DFT results

At the PBEsol level, wurtzite AlN with B on 8.33% of the cation sites ((0001) film at +2% biaxial strain, one quasi-random Al44B4N48 cell, single domain) (remark: the same calculation in r2SCAN+rVV10 missed its lab check) shows an effective piezoelectric coefficient d33,f of a clamped film along the film normal of 6.46 pm/V.